Calculated properties

a zero-bias junction of FE HfO2(001) (Pca2_1) with Ti-terminated TiN(111) on both sides (8 cation planes thick, rock-salt TiN strained to fit the film, abrupt single-domain model, polarization counted from cubic fluorite, with 1/2 F added for each outermost cation at its top interface, polarized away from the top interface) was studied in LDA on r2SCAN+rVV10 geometries (remark: not checked against measurements), where its shift of the top interface's electron barrier from the stoichiometric interface's equals 0.18 eV. the Mo(110)/w-Al0.67Sc0.33N(0001)/Mo(110) capacitor in short circuit (8 cation planes thick, ordered alloy with zigzag chains of the rarer cation, bcc Mo strained to fit the film, single domain, with Si in place of all the outermost cations at its top interface, polarized away from the top interface) was studied in PBEsol on r2SCAN+rVV10 geometries (remark: not checked against measurements; an interface reacted), where its shift of the top interface's electron barrier from the stoichiometric interface's equals -0.26 eV.